{"compound": "cubic Laves phase Co₂Ti", "system": "substitutional Be impurity at the Co site (Be_Co), 1 in 16", "method": "r²SCAN", "density of states within about 0.4 eV of the Fermi level [states/eV per atom]": 1.276}
{"compound": "orthorhombic intermetallic Mg₅Pt₆Al", "space_group": "Immm, #71", "system": "neutral Pt-on-Mg antisite defect (Pt_Mg) (site 2 of 3), 24-atom cell", "method": "SCAN+rVV10", "density of states within about 0.4 eV of the Fermi level [states/eV per atom]": 0.243}
{"compound": "CaY2ZrAs4", "space_group": "P2/m", "system": "Ba substituting for Ca, 1 in 4", "method": "HISS", "density of states within about 0.4 eV of the Fermi level [states/eV per atom]": 0.087}
{"compound": "triclinic intermetallic Ca₄Cu", "space_group": "P1̄, #2", "method": "DFT-LDA", "density of states within about 0.4 eV of the Fermi level [states/eV per atom]": 1.038}
{"compound": "Heusler SnCo₂Mn", "method": "DFT-LDA", "density of states within about 0.4 eV of the Fermi level [states/eV per atom]": 0.510, "spin polarisation near the Fermi level [%]": 32.26, "largest spin moment on one atom [μB]": 3.390, "experiment": "ordered moment = 3.6 μB (L2_1, for Mn)"}
{"compound": "tetragonal titanium niobium nickel silicide TiNbNi₂Si₄", "space_group": "P4mm, #99", "method": "GGA-PBEsol", "density of states within about 0.4 eV of the Fermi level [states/eV per atom]": 0.645}
{"compound": "monoclinic intermetallic Pd₆ZnIn₅", "space_group": "C2/m, #12", "method": "HSE", "density of states within about 0.4 eV of the Fermi level [states/eV per atom]": 0.281}
{"compound": "tetragonal intermetallic MnPt₁₂In₃", "space_group": "P4/mmm, #123", "method": "SOGGA", "density of states within about 0.4 eV of the Fermi level [states/eV per atom]": 0.702, "spin polarisation near the Fermi level [%]": 14.51, "largest spin moment on one atom [μB]": 3.604}
{"compound": "tetragonal intermetallic SrLa₂Ag", "space_group": "P4mm, #99", "method": "DFT-LDA", "density of states within about 0.4 eV of the Fermi level [states/eV per atom]": 1.241}
{"compound": "trigonal zirconium vanadium antimonide Zr₆VSb₂", "space_group": "P31m, #157", "system": "substitutional Si impurity at the Sb site (Si_Sb), 1 in 6", "method": "GGA-PBEsol", "density of states within about 0.4 eV of the Fermi level [states/eV per atom]": 0.875}
{"compound": "tetragonal intermetallic MgIrZn₂", "space_group": "I4̄m2, #119", "system": "substitutional Au impurity at the Mg site (Au_Mg), 1 in 9", "method": "r²SCAN", "density of states within about 0.4 eV of the Fermi level [states/eV per atom]": 0.354}
{"compound": "Ca2Pd4Ge3Si", "space_group": "C222", "system": "Zr substituting for Ca, 1 in 6", "method": "r²SCAN", "density of states within about 0.4 eV of the Fermi level [states/eV per atom]": 0.435}
{"compound": "orthorhombic lanthanum palladium antimonide LaPd₂Sb₂", "space_group": "Cmme, #67", "method": "r²SCAN", "density of states within about 0.4 eV of the Fermi level [states/eV per atom]": 0.385}
{"compound": "trigonal ZrHfAsP", "space_group": "P3̄m1, #164", "system": "neutral Hf vacancy (V_Hf), 32-atom cell", "method": "MS-PBEl", "density of states within about 0.4 eV of the Fermi level [states/eV per atom]": 0.353}
{"compound": "Ba3Sc2O7", "space_group": "I4/mmm", "method": "GGA-PBEsol", "density of states within about 0.4 eV of the Fermi level [states/eV per atom]": 0.931}
{"compound": "cubic hafnium rhodium carbide Hf₂Rh₆C", "space_group": "Fm3̄m, #225", "system": "neutral C vacancy (V_C), 36-atom cell", "method": "HSE", "density of states within about 0.4 eV of the Fermi level [states/eV per atom]": 0.484}
{"compound": "orthorhombic yttrium carbide Y₄C₅", "space_group": "Pbam, #55", "method": "OFR2", "density of states within about 0.4 eV of the Fermi level [states/eV per atom]": 0.364}
{"compound": "triclinic palladium gallium fluoride PdGaF₆", "space_group": "P1̄, #2", "system": "neutral F vacancy (V_F) (site 3 of 3), 32-atom cell", "method": "AM05", "density of states within about 0.4 eV of the Fermi level [states/eV per atom]": 0.395}
{"compound": "trigonal hafnium zirconium tin nitride HfZr₃Sn₂N₂", "space_group": "P3m1, #156", "system": "substitutional Na impurity at the Zr site (Na_Zr) (site 1 of 3), 1 in 12", "method": "MS0", "density of states within about 0.4 eV of the Fermi level [states/eV per atom]": 0.427}
{"compound": "rhombohedral calcium hafnium antimonide CaHfSb₂", "space_group": "R3̄m, #166", "method": "HSE", "density of states within about 0.4 eV of the Fermi level [states/eV per atom]": 0.159}
{"compound": "rhombohedral niobium tungsten aluminum nitride NbW₃Al₂N₆", "space_group": "R3, #146", "system": "substitutional C impurity at the N site (C_N) (site 3 of 4), 16.7% C", "method": "HSE", "density of states within about 0.4 eV of the Fermi level [states/eV per atom]": 0.220}
{"compound": "cubic intermetallic PuZn₂", "space_group": "Fd3̄m, #227", "method": "PBEsol+SOC", "density of states within about 0.4 eV of the Fermi level [states/eV per atom]": 1.606, "largest spin moment on one atom [μB]": 4.757, "largest orbital moment on one atom, in size [μB]": 2.096}
{"compound": "paramontroseite VO2", "space_group": "Pnma", "system": "Pb substituting for V, 12.5% Pb", "method": "r²SCAN", "density of states within about 0.4 eV of the Fermi level [states/eV per atom]": 0.221, "spin polarisation near the Fermi level [%]": 91.27, "net spin moment of the cell [μB]": 5, "largest spin moment on one atom [μB]": 0.981}
{"compound": "Fe2Co3", "space_group": "I4/mmm", "method": "r²SCAN", "density of states within about 0.4 eV of the Fermi level [states/eV per atom]": 0.458, "spin polarisation near the Fermi level [%]": -40.26, "largest spin moment on one atom [μB]": 3.025}